Calculated properties

ZrTi₂RuN₄ in R3m by GGA-PBEsol => lowest q = 0 optical phonon frequency ν_opt (minus sign if imaginary) 99.78 cm^-1
RbCdCl₃ (rubidium cadmium chloride) in P6₃/mmc, -1.5% (101̄0) biaxial strain by HSE06 hybrid DFT => lowest q = 0 optical phonon frequency ν_opt (minus sign if imaginary) -26.03 cm^-1
YAu₂Ge₂ in I4/mmm, at a pressure of 6 GPa by r2SCAN meta-GGA => lowest q = 0 optical phonon frequency ν_opt (minus sign if imaginary) 32.56 cm^-1
Ta₅Pd₂ in I4/mmm, +1.6% (001) biaxial strain by GGA-PBEsol => lowest q = 0 optical phonon frequency ν_opt (minus sign if imaginary) 66.14 cm^-1
Ti2V3Ni in R-3m by PET-OMat-S (machine-learned potential) => lowest q = 0 optical phonon frequency ν_opt (minus sign if imaginary) 142.4 cm^-1
Ba₂SrPbSe₄ in P2/m, +1.5% (001) biaxial strain by r2SCAN meta-GGA => lowest q = 0 optical phonon frequency ν_opt (minus sign if imaginary) 23.92 cm^-1, direction-averaged optical dielectric constant 5.962, static refractive index n(0) averaged over directions 2.442
Cs₂TiBr₆ (cesium titanium(IV) bromide) in Fm3̄m, lattice fixed to that of Cs₂ZrBr₆ by GGA-PBEsol => lowest q = 0 optical phonon frequency ν_opt (minus sign if imaginary) 30.79 cm^-1, direction-averaged optical dielectric constant 3.852, static refractive index n(0) averaged over directions 1.963, ne − no 0.000
thortveitite (scandium disilicate), uniaxial strain ε = +1% along [001] by r2SCAN meta-GGA => lowest q = 0 optical phonon frequency ν_opt (minus sign if imaginary) 140.2 cm^-1, direction-averaged optical dielectric constant 3.334, static refractive index n(0) averaged over directions 1.826; vs measured: unstrained Sc2Si2O7 (C2/m): refractive index 1.754 (at 589 nm, least principal value)
ScPtCuIn in F4̄3m, lattice fixed to that of ScPtPdIn by MACE-MPA-0 (machine-learned potential) => lowest q = 0 optical phonon frequency ν_opt (minus sign if imaginary) 64.60 cm^-1
TiNbAu in P3̄m1 by PET-OMAD-S (machine-learned potential) => lowest q = 0 optical phonon frequency ν_opt (minus sign if imaginary) 91.31 cm^-1
anatase titania, applied [001]–[100] shear of +1.5% by r2SCAN meta-GGA (remark: doubtful: the differences between the cells may be largely numerical noise or rounding) => lowest q = 0 optical phonon frequency ν_opt (minus sign if imaginary) 138.2 cm^-1
D022 TaPd₃, uniaxial strain ε = +2.4% along [100] by r2SCAN meta-GGA => lowest q = 0 optical phonon frequency ν_opt (minus sign if imaginary) 118.1 cm^-1